ScCu2Al3 (P6/mmm) | GGA-PBEsol | lowest optical phonon frequency at Γ (imaginary shown as negative): 62.93 cm^-1
cubic intermetallic TiV4W (F-43m) | HSE03 | calculated electronic band gap: 0.0 eV
rhombohedral CdAl4P4Se (R3m) | HSE | calculated electronic band gap: 2.3 eV
MgBe4S2Se3 (Imm2) | GGA-PBEsol | average volume per atom: 17 Å³/atom